Within GGA-PBEsol, a neutral Si vacancy (next to 1 Ge and 3 Si) in Sn3Ge4Si3 in Cm (30-atom cell) is found to have a theoretical gap between filled and empty levels of 0.000 eV.
InSb3Se3Te3 in R3m was studied in PW91, where its theoretical gap between filled and empty levels equals 0.000 eV.
monoclinic ordered GeS0.5Se0.5 in Cm, No. 8 was studied in HSE06@PBE (remark: doubtful: the step to a band edge, which was taken from another method's bands, may not hold here), where its theoretical gap between filled and empty levels equals 0.126 eV.
Within LDA, Na2Cu4S3 in C2/m is found to have a theoretical gap between filled and empty levels of 0.066 eV.
Within GGA-PBEsol, bismuth at a substitutional site (Bi_Se) (site 1 of 2) in monoclinic Se in C2, No. 5 (doped with 8.33% bismuth and biaxially strained by +2% in the (11-20) plane) is found to have a theoretical gap between filled and empty levels of 0.000 eV.
A substitutional chlorine impurity at the tellurium site (Cl_Te) in alpha-MoTe2 (1 out of 16) was studied in WC, where its theoretical gap between filled and empty levels equals 0.000 eV.
Within LDA, Ge11Si in P1 is found to have a theoretical gap between filled and empty levels of 0.022 eV.
Within GGA-PBEsol, a neutral gallium vacancy (V_Ga) in zinc-blende GaSb in F-43m, No. 216 (32-atom host supercell) is found to have a theoretical gap between filled and empty levels of 0.000 eV.